r²SCAN gives P at an Al site of the [-111] Σ7 (321) symmetric tilt grain boundary in RuAl with the CsCl structure (one segregated atom for every 1.00 nm² of boundary) (remark: not checked against measurements) an E_seg at the most stable segregation site, relative to a substitutional site in bulk RuAl (negative if bound) of -0.58 eV. r²SCAN-D4//ωB97X-D3(BJ) gives the gas-phase dissociation ZrCp(OH)2 → Zr(OH)2 + Cp (remark: not checked against measurements; a ground state's spin is unsure) a ΔE_diss(0 K) of 4.42 eV. HSE06//r²SCAN+rVV10 gives the reaction 1/2 F2(g) → F(surface) on F-covered diamond(100) at 11.9 F atoms/nm², starting from the clean (2×1) symmetric-dimer surface (simulation cell with a 1.01 nm² cross-section parallel to the surface) (remark: r2SCAN+rVV10 missed its lab check on metals; r2SCAN+rVV10's magnetism here may be an artefact) a mean reaction energy between zero coverage and this coverage of -3.79 eV and an average reaction energy from 7.9 per nm² to this coverage of -3.54 eV. r²SCAN-D4//PBE0-D3(BJ) predicts that gaseous WOBr has an energy of the broken-symmetry doublet relative to the quartet of 36.9 kJ/mol. ωB97M-V//ωB97X-D3(BJ) gives the gas-phase dissociation RuI2(CO)⁻ → RuI(CO)⁻ + I (remark: not checked against measurements) a dissociation energy D_0 of 3.02 eV. DD-r²SCAN gives interstitial Ni in wurtzite GaN in P63mc, hexagonal (most favourable atomic arrangement for each defect charge) (remark: not checked against measurements) a lowest of the three principal elastic dipole components, charge +2, Fermi level pinned to the VBM (positive = lattice dilation) of 5.7 eV, a median eigenvalue of Pij for q = +2 and EF = Ev (positive = lattice expansion) of 16.2 eV and a maximum eigenvalue of the elastic dipole tensor Pij for q = +2 and EF = E_VBM (positive = expansive) of 16.2 eV. r²SCAN-D4//ωB97X-D3(BJ) gives the gas-phase reaction Ru(C2H5)Cp(CO)2 + SiCl(OSiH3)3 → RuCpCl(CO)2 + Si(OSiH3)3(CH2CH3) (second reactant: a molecular model of a chloride; surface modeled: silica) (remark: not checked against measurements) a TS enthalpy at 298 K relative to separated reactants (singlet pathway, step 2 of 2) of 130.2 kJ/mol. HSE predicts that monoclinic (P21/c) ZrO2 with Y on 3.12% of the cation sites, Ga on 3.12% of the cation sites and compensating vacancies on 1.56% of the O sites (stress-free, one quasi-random Zr30YGaO63 cell) (remark: not checked against measurements) has a calculated electronic band gap (counting any defect levels) of 5.32 eV. r²SCAN + a Boltzmann size-effect model predicts that α-WSi2 ((100) single crystal, in-plane transport perpendicular to [010], fully diffuse surface scattering (p = 0)) (remark: not checked against measurements; its bulk resistivity comes from a calculation that missed its lab check) has a resistivity of a 5 nm wide square wire at 295 K of 31.2 μΩ·cm, a resistivity of a 10 nm wide square wire at 295 K of 21.6 μΩ·cm and a resistivity of a 20 nm wide square wire at 295 K of 15.9 μΩ·cm. HSE06 on r²SCAN geometries predicts that a Ga atom (bonded to 4 O; 3.13 Å from the defect) at an O vacancy (charge 0; the missing O was bonded to 2 In and 1 Ga; nearest metals In at 2.4 Å, In at 2.5 Å, Ga at 3.1 Å, Ga at 3.4 Å and In at 3.5 Å) in a-InGaZnO4 at a low density of 5.24 g/cm³ (remark: such values missed their lab check; a learned potential made the glass; the sign means little, as η is near 1) has a ⁷¹Ga QCC (C_Q) of -15.2 MHz. ωB97M-V//ωB97X-D3(BJ) predicts that the reaction InCl(NH3)⁺(g) → In(NH3)(g) + Cl⁺(g) (remark: not checked against measurements) has a dissociation energy D_0 of 9.43 eV. ωB97M-V//ωB97X-D3(BJ) predicts that the gas-phase ion-pair formation e⁻ + ZnEt(NMe2) → ZnEt⁺ + NMe2⁻ + e⁻ (remark: not checked against measurements) has a thermochemical threshold at 0 K of 9.41 eV. GGA-PBEsol gives a single Cu adatom on Ru(0001) with Mg in a quarter of its top layer (remark: the added element's arrangement is assumed) a nearest-neighbour distance to Ru at the preferred adsorption site of 2.50 angstrom, an adatom z coordinate at its ground-state site, with the clean surface's topmost atom at z = 0 of 1.32 angstrom, a Bader charge at the preferred adsorption site of -0.12 e and an absolute value of the Hirshfeld-projected spin moment on the adatom, most stable site of 0.00 Bohr magnetons. LDA on r²SCAN+rVV10 geometries gives a T-phase (P42/nmc) ZrO2 (001) film with 6 layers of metal ions and vacuum on both sides (orientation given for a 3.6 × 3.6 × 5.2 Å bulk cell, excess oxygen bound as peroxide, 2 O per 26 Å² cell on each surface) (remark: not checked against measurements) a surface energy γ (mean of both faces, relative to the crystal and free O2 at 0 K) of 1.45 J/m², an excess energy over the bulk monoclinic (P21/c) polymorph and free O2 molecules at 0 K of 445.3 meV per cation, an energy of the parent bulk crystal relative to the bulk monoclinic (P21/c) phase of 54.7 meV per cation, an adsorption energy per O atom as peroxide, relative to the bare film and O2 (negative if favorable) of -0.171 eV and a vacuum-level difference ΔE_vac between the two sides (absolute value) of 0.00 eV. ωB97M-V//ωB97X-D3(BJ) predicts that the gas-phase ion-pair formation e⁻ + Ta(O)Me2 → TaMe2⁺ + O⁻ + e⁻ (remark: not checked against measurements) has a thermochemical threshold at 0 K of 13.31 eV. scalar-relativistic Hartree-Fock gives an isolated pair of neutral He and Os atoms (lowest electronic state found, relative to the separate atoms) (remark: not checked against measurements; lacks spin-orbit coupling, which matters here) a V(r = 2 Å) of 1.003 eV, a V(r = 2.2 Å) of 0.664 eV, a V(r = 2.4 Å) of 0.435 eV, a V(r = 2.6 Å) of 0.280 eV, a V(r = 2.8 Å) of 0.178 eV and a V(r = 3 Å) of 0.112 eV. r²SCAN ΔSCF on r²SCAN+rVV10 geometries gives a surface Ti atom (bonded to 8 Si, and to F of the adsorbate; 0.1 Å above the adsorbate-free surface's top heavy atom; one of 2 alike) beside reacted hexafluorobutadiene (split into C4F3 (on Si and Ti) and 3 × F (on Ti)) on bare C54-TiSi2(001) (coverage 0.64 per nm²) (remark: its lab check passed, but had no case like this; the thin slab distorts; the surface is metastable, as it has a lower form; its calibration, in a metal, may not carry over; other products may be lower) a Ti 2p3/2 binding energy (referenced to the Fermi level, calibrated to one measured line) of 454.46 eV. r²SCAN+rVV10 predicts that AlN:Zn,V (25 and 12.5 cat%, respectively), layered hexagonal structure with the layers fixed flat (fully relaxed Al30Zn12V6N48 supercell, one special quasi-random structure) has an effective coordination number (ECN) of N of 4.2 and an average bond length of N of 1.945 angstrom. B2GP-PLYP-D3(BJ)//ωB97X-D3(BJ) gives gaseous ZnH(hmds) (name: (bis(trimethylsilyl)amido)hydridozinc) (remark: not checked against measurements) an ionisation energy (vertical) of 8.58 eV and a first adiabatic ionization energy of 8.11 eV. HSE predicts that a stack of amorphous HfO2 between Pt(111) electrodes (interface 1) (remark: one small model of the interface; run without spin; this method failed its lab check) has a metal/oxide electron barrier height of 3.23 eV. transition-state theory with Eckart tunneling on PBE0-D3(BJ)//ωB97X-D3(BJ) gives the gas-phase oxidative addition PtCl2(CO) + SiH4 → PtH(SiH3)Cl2(CO) (remark: the same calculation in ωB97M-V missed its lab check on rates; in ωB97M-V at 300 °C it's limited by collisions, so only an upper bound; part of the path wasn't followed, so the barrier may be higher; overstated, as the saddle lies below the reactants; may be far slower at low pressure) a log10 k_HPL at 100 °C (k in cm³/molecule/s) of -9.4, a log10 k_HPL at 200 °C (k in cm³/molecule/s) of -9.3, a log10 k_HPL at 300 °C (k in cm³/molecule/s) of -9.3 and a log10 k_HPL at 400 °C (k in cm³/molecule/s) of -9.3. r²SCAN gives the Ni–vacancy pair moving on the Zn sublattice in B4 ZnO (path: the lowest for long-range travel within one plane, charge -2) (remark: a rival form or path lies close; not checked against measurements) a migration volume ΔVm = ∂Em/∂P of -5.9 Å3. r²SCAN+rVV10 predicts that H2S adsorbed at the bare (10-10) facet of AlN (coverage 1.08 per nm², reacted: split into SH (on Al) and H (on N), 1 S-H bond opened) has a total Bader charge of the atoms originally in the adsorbate of -0.46 e and a vacuum-level change caused by the adsorbate of 0.42 eV. r²SCAN ΔSCF on r²SCAN+rVV10 geometries predicts that an Al atom (bonded to 2 C and Cl, and to F of the surface) of intact adsorbed AlMe2Cl on amorphous Al2O3 surface with F at an areal density of 7.2 atoms/nm² (0.90 nm⁻² coverage) (remark: its lab check passed, but had no case like this; one small patch, and a learned potential made the glass; the surface is metastable, as it has a lower form; its calibration, in a metal, may not carry over; a bond of the surface opens) has an Al 2p3/2 core ionization energy (relative to the vacuum level of the surface with no adsorbate, calibrated using one experimental peak) of 80.08 eV.